{"compound": "BN", "space_group": "F-43m", "system": "Be on B's site next to a vacancy of N, charge -1, spin 1/2, about Cs symmetry, nucleus: B with 3 N at 1.54 to 1.62 Å, 2.67 Å from the atom with the most spin, mean of 2 alike", "method": "DD-PBE0 on HSE06 geometries", "isotropic ¹¹B hyperfine coupling constant [MHz]": 68.5, "¹¹B anisotropic hyperfine constant b (A∥ = a + 2b) [MHz]": 7.13, "boron-11 quadrupole coupling constant (QCC) [MHz]": -0.54, "Voronoi spin population of the atom [electrons]": 0.101}